Calculations on the recoil ejection of H from the surface of HCl-modified H:Si(100)-(2×1) (5.1 added HCl/nm², originally one H per dimer atom) (H coordinated to 1 Si of the surface and sitting 1.55 Å below the top atom, one run after a 4.123 eV kick straight out along the normal, lateral cell area 1.18 nm², 0 K) with r²SCAN molecular dynamics yield a local magnetic moment in the atomic spheres of the H at 1.98 fs of 0.00 μB, a local magnetic moment in the atomic spheres of the H at 4.31 fs of 0.00 μB, a local magnetic moment in the atomic spheres of the H at 7.44 fs of 0.25 μB, a local magnetic moment in the atomic spheres of the H at 12.57 fs of 0.33 μB, a local magnetic moment in the atomic spheres of the H at 25.32 fs of 0.37 μB and a local magnetic moment in the atomic spheres of the H at 62.42 fs of 0.38 μB.

Calculations on the recoil ejection of H from the surface of rearranged form of amorphous HfO2 with F, then modified (added HF: 5.0 per nm²) (H coordinated to 1 F of the surface and sitting 2.36 Å below the top atom, one run after a 6.498 eV kick straight out along the normal, lateral cell area 1.19 nm², 0 K) with r²SCAN molecular dynamics (remark: a learned potential made the glass) yield a local magnetic moment in the atomic spheres of the H at 1.56 fs of 0.00 μB, a local magnetic moment in the atomic spheres of the H at 3.36 fs of 0.00 μB, a local magnetic moment in the atomic spheres of the H at 5.95 fs of 0.17 μB, a local magnetic moment in the atomic spheres of the H at 10.57 fs of 0.31 μB, a local magnetic moment in the atomic spheres of the H at 17.32 fs of 0.36 μB and a local magnetic moment in the atomic spheres of the H at 26.3 fs of 0.37 μB.